## Ba2LaNbO6 (C2/m), uniaxial strain ∥ [100]: -2%
PET-MAD-S 1.6 (machine-learned potential) results
min. optical phonon freq. at Γ (imag. as negative): 48.34 cm-1

## SnCd2SSe2 (P3m1)
HSE06 results
calculated min. direct gap: 1.194 eV

## NaZnSO4F (C2/c)
CAM-B3LYP results
calculated min. direct gap: 9.938 eV

## Li3ScAs2 (P-3m1)
PBEsol results
remark: without LO-TO splitting
top zone-centre optical mode: 479 cm-1

## MgNiTh2N4 (Pmm2)
r²SCAN results
remark: without LO-TO splitting
top zone-centre optical mode: 601 cm-1

## MgBeZn4S6 (P3m1), fixed MgBeZn4Se6 cell
HSE06 results
calculated energy gap: 3.00 eV

## Al5N2P3 (R3m), uniaxial strain ∥ [11-20]: -0.8%
SCAN results
calculated energy gap: 0.17 eV

## CaMgZn2In (I-4m2)
PBEsol results
volume per atom: 21.6 Å³ per atom